Computed values

LiNbS3 [R3c] (-4.5% biaxial strain in the (0001) plane, other dimensions held) was studied in PBE, where its effective mass of electrons equals 0.55 m_0.

ordered Hf₀.₇₅Zr₀.₂₅S₂ [C2/m, #12] (+1.5% (100) biaxial strain) was studied in PBE+D3(BJ) (remark: doubtful), where its effective mass of electrons equals 0.61 m_0.

Within PBE, SbTaF8 [Cmmm] (remark: doubtful) is found to have an effective mass of electrons of 1.23 m_0.

chalcopyrite NaPN₂ (-2.4% (001) biaxial strain) was studied in PBE, where its effective mass of electrons equals 0.76 m_0.

RbAgO [I4/mmm] (-1% biaxial strain in the (100) plane) was studied in PBEsol, where its effective mass of electrons equals 0.48 m_0.

SrAl₂SnO₆ [R32, #155] was studied in optB88-vdW, where its effective mass of electrons equals 0.24 m_0.

cubic SbNa₃ was studied in PBE, where its effective mass of electrons equals 0.04 m_0.

YGaAl₂N₄ [P3m1, #156] was studied in PW91, where its effective mass of electrons equals 0.23 m_0.

Within MS2, ScGaAl2N4 [Cm] is found to have an effective mass of electrons of 0.27 m_0.

Within SCAN, YAlO3 [R32] (-1% uniaxial strain along [0001]) is found to have an effective mass of electrons of 0.55 m_0.

LaYGa₂O₆ [R32, #155] (under 5 GPa) was studied in LDA, where its effective mass of electrons equals 0.51 m_0.

CaCo₂O₄ [Fd-3m, #227] was studied in r2SCAN, where its effective mass of electrons equals 1.31 m_0.

Within LDA, InGaO₃ [Cm, #8] (uniaxially strained by +1% along [001]) is found to have an effective mass of electrons of 0.18 m_0.

Within vdW-DF, ordered GaTe₀.₅Se₀.₂₅S₀.₂₅ [Cm, #8] (remark: doubtful) is found to have an effective mass of electrons of 0.17 m_0.

ordered GeS₀.₁₂₅Se₀.₈₇₅ [Pm, #6] (-1.5% (001) biaxial strain) was studied in PBE, where its effective mass of electrons equals 0.21 m_0.

ordered CsPbCl₁.₅Br₁.₅ [P-4m2, #115] (under 2 GPa) was studied in r2SCAN, where its effective mass of electrons equals 0.23 m_0.

ordered GaTe₀.₂₅Se₀.₂₅S₀.₅ [P3m1, #156] was studied in r2SCAN, where its effective mass of electrons equals 0.15 m_0.

Within r2SCAN, ordered Ba₀.₅Sr₀.₅ZrO₃ [P4/mmm, #123] (+2.4% (001) biaxial strain) is found to have an effective mass of electrons of 0.53 m_0.

Sr₂PbZrO₆ [Fm-3m, #225] (under 7.5 GPa) was studied in PBEsol, where its effective mass of electrons equals 0.38 m_0.

Within PBE, PbZnS₂ [P3m1, #156] is found to have an effective mass of electrons of 0.45 m_0.

HfTi2VO8 [Cm] was studied in PBE+U, where its effective mass of electrons equals 2.54 m_0.

orthorhombic SrZrO₃ [Pnma, #62] was studied in PBEsol, where its effective mass of electrons equals 0.68 m_0.

Ga₂AlAs₃ [Imm2, #44] (uniaxially strained by +0.8% along [010]) was studied in GLLB-SC, where its effective mass of electrons equals 0.06 m_0.

Within PBEsol, K₄CdP₂ [R-3m, #166] is found to have an effective mass of electrons of 0.27 m_0.

ordered Sn₀.₂₅Ge₀.₇₅O₂ [P2, #3] was studied in PBEsol, where its effective mass of electrons equals 0.20 m_0.

Within PBE+D3(BJ), ordered InGa₀.₅Al₀.₅O₃ [R3, #146] is found to have an effective mass of electrons of 0.20 m_0.

Li₆MgCl₈ [Fm-3m, #225] was studied in PBE, where its effective mass of electrons equals 0.43 m_0.

Within PBE, Mg₂CdIn₂SiO₈ [Cm, #8] (-0.8% (001) biaxial strain) is found to have an effective mass of electrons of 0.27 m_0.

Within PBE, Ga₂AlP₃ [I-4m2, #119] (remark: doubtful) is found to have an effective mass of electrons of 0.39 m_0.

Within PBEsol, alpha-GeTe [R3m] (+1.5% biaxial strain in the (0001) plane) (remark: doubtful) is found to have an effective mass of electrons of 0.18 m_0.

LuScTa2O8 [C2] (-3% biaxial strain in the (001) plane, other dimensions held) was studied in PBE (remark: doubtful), where its effective mass of electrons equals 1.55 m_0.

CaTiO₃ [Pm-3m, #221] (in the CaSnO₃ lattice) was studied in WC, where its effective mass of electrons equals 0.61 m_0.